Computed values

formula	symmetry	theory	bulk modulus B [GPa]
YLaPS	R3m	MACE-MPA-0 (machine-learned potential)	80
GaAlZnSe$_{4}$	Imma	MACE-MPA-0+D3(BJ) (machine-learned potential)	79
Fr3K2AgSb2	R-3m	r²SCAN	15
NiCo$_{2}$Ir	P4/mmm	PET-OMat-S (machine-learned potential)	172